Calculated properties

[DFT-PBEsol] SnMg₄GeO₈ [Cm] (remark: doubtful: the cell and its end members may not have kept one structure): excess enthalpy over a mechanical mixture of Cmc21 Mg₂GeO₄ and Cmc21 Mg₂SnO₄ = 8.763 meV atom⁻¹